DFT results

At the r²SCAN+D3(BJ) level, a 2D sheet of indium monotelluride (InTe) (P63/mmc) (2 layers) shows an E_vac − E_CBM of 3.9 eV.
According to DFT (PBE), a sheet of Bi3SbTe6 has an E_vac − E_CBM of 4.3 eV.
According to HSE06@PBE, the (11-20) surface plane of B4 magnesia (6.6 Å film) has an E_vac − E_CBM of 2.3 eV. In experiments on MgO (rocksalt, Fm-3m), the electron affinity is 0.85 eV (300 K).
According to DFT (PBEsol), the (110) surface plane of zincblende mercuric telluride (9.4 Å film) has an E_vac − E_CBM of 4.4 eV. Experimentally, HgTe (F-43m) has an electron affinity of 5.5 eV.
At the DFT-LDA level, the (110) surface of SnPtS4 (Imma) (5.1 Å film) shows an E_vac − E_CBM of 5.5 eV.
At the DFT (PBEsol) level, the (110) surface plane of chalcopyrite silver gallium diselenide (4.2 Å film) shows an E_vac − E_CBM of 3.8 eV.
According to DFT (PBEsol), the (010) surface plane of Hg2 S4 Se1 Zn3 (Imm2) (5.9 Å film) has an E_vac − E_CBM of 4.3 eV.
According to DFT-LDA, a sheet of Janus SnSSe (P3m1) (2 layers) (remark: doubtful) has an E_vac − E_CBM of 5.7 eV.